Computed values

PtPdIr₂Ca₄N₄ [Fmmm]
functional: mBEEF
electronic DOS in a window of about ±0.4 eV centered on the Fermi energy: 0.353 states/eV per atom

Pd-Sn-Bi compound Pd₆SnBi₂ [Cm]
functional: GGA-PBEsol
electronic DOS in a window of about ±0.4 eV centered on the Fermi energy: 0.394 states/eV per atom

MoHf₃C₂Si₂ [P3m1], neutral hafnium vacancy (V_Hf) (site 3 of 3), calculated in a cell of 32 atoms
functional: HSE12
electronic DOS in a window of about ±0.4 eV centered on the Fermi energy: 0.293 states/eV per atom

PtSi2 [Pnnm], Bi substituting for Si, 1 in 16
functional: r²SCAN-L
electronic DOS in a window of about ±0.4 eV centered on the Fermi energy: 0.346 states/eV per atom